First-principles data

formula	symmetry	case	theory	remark	result
C	Fd-3m	Cu on C's site	DD-RSH-CAM	a charge may not be stable; this method missed its lab check	most positive thermodynamically stable charge state 2 e
Ru at the coincidence interface of Rh(111) with O-terminated α-quartz SiO2(0001)	-	one solute atom per 0.81 nm², matched at 13:4 surface cells, rotated by 13.9°, SiO2 strained by -1.5% and -1.5%	DFT-PBEsol	the same calculation in r2SCAN missed its lab check; an idealized interface, with no sites tried inside the SiO2; the fracture surfaces are metastable; the bare oxygen-rich face may have a lower form	Rice-Wang embrittlement energy per solute atom, signed negative for embrittlers and positive for cohesion enhancers, solute ending up on the Rh fracture surface 0.17 eV
hydroxylated monoclinic HfO2(-111) surface (2.3 terminal OH/nm², 2.3 bridging OH/nm²)	-	O atom (in C5HF6O2; bonded to C, and to Hf of the surface; one of 2 alike) of reacted hexafluoroacetylacetone (enol) (split into C5HF6O2 (on Hf) and H (on O)), coverage 0.76 per nm²	HSE06 ΔSCF on r2SCAN+rVV10 geometries	not checked against measurements; other products may be lower	core-level O 1s binding-energy shift (relative to O bonded to C in gaseous Hhfac) -1.74 eV
beta-Si3N4	-	In-for-Si substitution	r2SCAN with HSE06 band edges	an unsure finite-size correction; the carriers may be the host's own; a charge may not be stable; the host's gap may be too narrow; this method missed its lab check	(3-/-) thermodynamic transition level above the valence band edge 5.45 eV; (3-/-) thermodynamic transition level below the conduction band edge 0.32 eV